DFT results

A thin film exposing the (100) face of ZrO2 (thickness ≈ 10 Å) was studied in r²SCAN, where its electron affinity equals 3.63 eV.